Simulation summary

With PBE, we obtain for Nb2TaNa3O9 in P-3m1 (remark: doubtful) an effective mass of electrons of 0.41 m0.

Calculations on monoclinic nickel tungstate(001) (9.9 Å thick) with SevenNet-l3i5 (machine-learned potential) yield a surface energy γ of 1.12 J m⁻².

With PBE+D3(BJ), we obtain for In4SbAs3 in P-43m a highest phonon frequency at q = 0 for the cell used in the calculation of 201.6 cm⁻¹ and an alloy formation enthalpy from the F-43m parent compounds InSb and InAs of 16.62 meV per atom.

With PBEsol, we obtain for monoclinic copper(II) fluoride(010) in P21/c (4.6 Å thick) an E_vac − E_F of 7.26 eV.

Calculations on a thin (010)-oriented layer of Al2Ti (approximately 12 Å thick) with WC yield a N(E) within ~0.2 eV of E_F of 0.478 states/eV per atom.

Calculations on Nb3AsP2 in Imm2 with PET-OMat-S (machine-learned potential) yield a lowest zone-center optical phonon frequency (negative if imaginary) of 115.2 cm⁻¹.

With PET-OMat-S (machine-learned potential), we obtain for PdNiGeSi in Pmm2 a polycrystalline shear modulus in the Voigt-Reuss-Hill approximation of 50.06 GPa, an aggregate Young's modulus Y (VRH) of 134.0 GPa, a stiffness matrix element C11 of 157.0 GPa, a stiffness matrix element C12 of 131.1 GPa, a stiffness matrix element C13 of 104.2 GPa and a stiffness matrix element C33 of 271.0 GPa.

With PBE+D3(BJ), we obtain for a freestanding sheet of 6H-cadmium iodide in P3m1 (2L) a cleaving energy of 0.23 J m⁻².

Calculations on a freestanding sheet of SnGeS4 in P2/m (2L) with LDA yield an IP of 6.50 eV.

With PBE, we obtain for the (010) surface of SnGeO4 in Cmmm (6.6 Å film) an IP of 7.67 eV.

Calculations on FeCrN2 in P3m1 with SevenNet-0 (machine-learned potential) (remark: doubtful: it relaxed to a cell whose proportions differ from the given one's by over 8%) yield a stiffness matrix element C44 of 19.06 GPa and a ν_VRH of 0.432.

With HSEsol, we obtain for rh-indium oxide(10-11) (9.2 Å thick) an E_vac − E_CBM of 5.67 eV. In the lab, In2O3 (Ia-3) shows an electron affinity of 4.5 eV.

Calculations on MoW2(001) in I4/mmm (18.9 Å thick) with PBEsol yield an E_vac − E_F of 4.21 eV.

With PBEsol, we obtain for neutral interstitial H in diamond-cubic germanium in Fd-3m (32-atom simulation cell) a largest host-atom relaxation distance of 0.455 Å.

Calculations on a (100) slab of stishovite (silica) in P42/mnm (12.7 Å thick) with r²SCAN yield a surface energy γ of 1.33 J m⁻². When SiO2 (phase not stated) is measured, the mean surface energy is 0.2577 J/m² (powder, filler surface in air, sum of dispersion and polar components, gravimetric wetting measurement).

Calculations on ZrSSe in R3m with PBE+D3(BJ) yield a N(E) within ~0.2 eV of E_F of 0.153 states/eV per atom and a Fermi-surface average of v_F of 1.794 10⁵ m/s.

Calculations on a neutral Ga-site vacancy (site 4 of 4) in Ga4SbAs3 in P3m1 (32-atom simulation cell) with PBEsol yield a mean radial displacement of the defect's first coordination shell (positive outward) of -0.373 Å and a largest host-atom relaxation distance of 0.412 Å.

Calculations on a freestanding sheet of indium(I) iodide (InI) in Cmcm (3L) with rev-vdW-DF2 yield a mean nearest-neighbour distance of 3.241 Å, a separation of the outermost nuclei along the surface normal of 16.46 Å and an average spacing between adjacent layers of 6.365 Å.

With HSE06, we obtain for Pb4SSe3 in C2/m a calculated bandgap energy of 0.83 eV.

Calculations on MgSiP2 in R-3m with r²SCAN yield a N(E) within ~0.2 eV of E_F of 0.321 states/eV per atom and a Fermi-surface average of v_F of 5.732 10⁵ m/s.

With PBEsol, we obtain for SnCdO2 in Cm an a of 14.68 Å, a b lattice parameter of 5.536 Å, a lattice parameter c of 5.509 Å, a crystal density of 5.948 g/cm^3, a mean nearest-neighbour distance of 2.130 Å and a conventional unit-cell parameter β of 100.2 degrees.

Calculations on lutetium tantalate (LuTaO4) in C2/m with LDA (remark: doubtful: it includes the strain energy of another functional's geometry) yield a formation energy per atom of -3.50 eV/atom.

With PBEsol, we obtain for MoTiC in I-4m2 a N(E) within ~0.2 eV of E_F of 0.590 states/eV per atom.

With PBE, we obtain for BiRuY in F-43m a N(E) within ~0.4 eV of E_F of 1.142 states/eV per atom.

With r²SCAN, we obtain for chalcopyrite zinc germanium phosphide in I-42d an a of 5.444 Å and a lattice parameter c of 10.72 Å. Experiment gives ZnGeP2 (I-42d) a = 5.47, c = 10.73 Å (chalcopyrite).

Calculations on Mg-site In (7-fold site) in trigonal magnesium antimonide (1 out of 27) with PBEsol (remark: doubtful) yield a substitution energy E_sub of 0.92 eV.

With r²SCAN, we obtain for N substituting for C in Nb2CAs MAX phase in P63/mmc (12.5% N) an a of 3.343 Å, a lattice parameter c of 11.86 Å, a mean dopant–neighbour distance over the 6 closest atoms of 2.229 Å and a relative change in mean atomic volume of -0.163 %.

Calculations on TaNbP2 in Pc with r²SCAN+rVV10 (remark: doubtful: it includes the strain energy of another functional's geometry) yield a formation energy per atom of -1.08 eV/atom.

Calculations on alpha-nickel(II) sulfide(10-10) in P63/mmc (11.8 Å thick) with PBEsol yield a mean nearest-neighbour distance of 2.303 Å, a film thickness (nucleus to nucleus) of 10.66 Å and a shortest interatomic distance d_min of 2.285 Å.

Calculations on a (11-20) film of Sb (about 11 Å thick, with As for the outermost Sb) with PBE (remark: doubtful: the k-points may have missed a band edge, or a crossing of bands) yield a calculated E_g (direct) of 0.157 eV.

With PET-MAD-S 1.6 (machine-learned potential), we obtain for TiKRbCl6 in F-43m a B_0 of 15 GPa.

Calculations on GST (Ge2Sb2Te5) in Cm with PBE yield a formation energy per atom of -0.07 eV/atom. In the lab, Ge2Sb2Te5 (layered tetradymite-like, P-3m1) shows a formation enthalpy of -96.16 kJ/mol, or -0.1107 eV/atom (298 K, silver-saturated, extrapolated from 455-505 K, EMF of galvanic cells).